{"formula": "hexagonal IrSn", "sg": "P6/mmm", "xc": "r2SCAN", "imaginary dielectric function ε_2 (interband only) at 3 eV": 14, "imaginary dielectric function ε_2 (interband only) at 5 eV": 11}
{"formula": "YHfCo2", "sg": "P4/mmm", "xc": "r2SCAN", "imaginary dielectric function ε_2 (interband only) at 3 eV": 15, "imaginary dielectric function ε_2 (interband only) at 5 eV": 11}
{"formula": "hexagonal GdHI2", "sg": "P6_3/mmc", "xc": "r2SCAN+rVV10", "volume per atom [Å3/atom]": 27.0}
{"formula": "tetragonal LaPtBN", "sg": "P4/nmm", "xc": "r2SCAN", "ρλ along the worst axis [×10⁻¹⁶ Ω m²]": 16.2}
{"formula": "trigonal Rb2Y2SeS3", "sg": "P3m1", "xc": "r2SCAN with spin–orbit coupling", "hole-band spin splitting [meV]": 0.00, "spin-splitting energy ΔE (CB) [meV]": 0.00}
{"formula": "La3PtCu2In3", "sg": "P-62m", "xc": "r2SCAN", "formation energy per atom [eV/atom]": -0.64}
{"formula": "Ba2AgCuTe2F2", "sg": "P-4m2", "xc": "r2SCAN", "effective mass of conduction electrons within the a–b plane [m_0]": 0.27, "conduction-band effective mass along c [m_0]": 1.1}
{"formula": "orthorhombic MgRhZn", "sg": "Imma", "xc": "r2SCAN", "bare intraband plasma frequency ħω_p [eV]": 5.40, "lowest principal unscreened plasma frequency [eV]": 3.65, "position of the lowest plasmon resonance [eV]": 11.99, "localized surface plasmon resonance quality factor −ε_1/ε_2 at 633 nm": 0.43, "solar absorptance of an opaque sample [%]": 39, "T_lum (film thickness 10 nm) [%]": 37}
{"formula": "orthorhombic Ru3Rh", "sg": "Pmmn", "xc": "r2SCAN", "number of electrons in occupied 4d states per Ru atom": 7.1, "DOS-weighted average of E − E_F over occupied Ru 4d states [eV]": -3.31, "number of electrons in occupied 4d states per Rh atom": 8.1, "DOS-weighted average of E − E_F over occupied Rh 4d states [eV]": -3.63}
{"formula": "rhombohedral MgPt4CuAl2", "sg": "R-3m", "xc": "r2SCAN", "spectral extent of optical hyperbolicity [eV]": 0.00, "avg. Im ε_inter for λ from 800 to 2500 nm": 14}
{"formula": "CaCrO3", "sg": "P-1", "xc": "r2SCAN+U", "volume per atom [Å3/atom]": 10.5}
{"formula": "monoclinic RaWF6", "sg": "C2/m", "xc": "r2SCAN+U", "volume per atom [Å3/atom]": 15.9}
{"formula": "Rb2KIrCl6", "sg": "P-3m1", "xc": "r2SCAN+rVV10", "formation energy per atom [eV/atom]": -1.70}
{"formula": "hexagonal SrPdAs", "sg": "P-6m2", "xc": "r2SCAN", "⟨q_Bader⟩(Sr) [e]": 1.44, "⟨q_Bader⟩(Pd) [e]": -0.61, "⟨q_Bader⟩(As) [e]": -0.83}
{"formula": "defect chalcopyrite MnGa2S4", "xc": "r2SCAN", "effective mass of conduction electrons within the a–b plane [m_0]": 2.3, "conduction-band effective mass along c [m_0]": 4.5}
{"formula": "C6H15ClN2S", "sg": "P-1", "xc": "r2SCAN+rVV10", "conduction-band effective mass [m_0]": 8.90}
{"formula": "Y4AgBiS8", "sg": "R3m", "xc": "r2SCAN+rVV10", "energy separation ΔE to the next valence band [eV]": 0.29}
{"formula": "rhombohedral BaMg2AgAu4", "sg": "R-3m", "xc": "r2SCAN", "Ba-site V_zz [×10²¹ V/m²]": -6.90, "asymmetry parameter η of the Ba EFG tensor": 0.00, "Ba quadrupolar coupling constant C_Q (absolute value) [MHz]": 39.4, "highest nuclear quadrupole resonance frequency of barium [MHz]": 19.7, "Mg-site V_zz [×10²¹ V/m²]": 1.66, "asymmetry parameter η of the Mg EFG tensor": 0.00}
{"formula": "monoclinic CrMoO4Cl", "sg": "C2/m", "xc": "r2SCAN+U shifted to the HSE06 gap", "refractive index for 589 nm light polarised at an angle of 11° to the b-axis": 2.08, "principal refractive index at 589 nm (23° from a)": 2.09, "n at 589 nm along the indicatrix axis 10° from the crystallographic c axis": 2.12}
{"formula": "C6H12N4O6", "sg": "P21/c", "xc": "r2SCAN+rVV10", "formation energy per atom [eV/atom]": -0.64}
{"formula": "monoclinic MgAl2GeO6", "sg": "C2/c", "xc": "r2SCAN", "m*_DOS (electrons) [m_0]": 0.45, "300 K effective density of conduction-band states N_C [cm⁻³]": 7.6e+18, "energy offset of the second conduction band from the first [eV]": 2.04, "effective hole mass [m_0]": 3.1, "density of states effective mass of holes [m_0]": 3.5, "effective density of states in the valence band at 300 K [cm⁻³]": 1.6e+20}
{"formula": "orthorhombic Ba3Ca2Mg3", "sg": "Immm", "xc": "r2SCAN", "G [GPa]": 10.1, "E-modulus [GPa]": 25.0, "Poisson ratio": 0.24, "mass per unit volume [g/cc]": 2.75, "bulk modulus (K) [GPa]": 15.8, "universal anisotropy index A^U": 1.8}
{"formula": "trigonal K2PdF6", "sg": "P-3m1", "xc": "HSE06", "computed E_g^dir [eV]": 4.40, "computed band gap including spin-orbit coupling [eV]": 4.38}
{"formula": "tetragonal LaRu2Si2", "sg": "I4/mmm", "xc": "r2SCAN", "Ru quadrupolar coupling constant C_Q (absolute value) [MHz]": 64.4, "highest nuclear quadrupole resonance frequency of ruthenium [MHz]": 19.3, "Si-site V_zz [×10²¹ V/m²]": 3.15, "asymmetry parameter η of the Si EFG tensor": 0.00}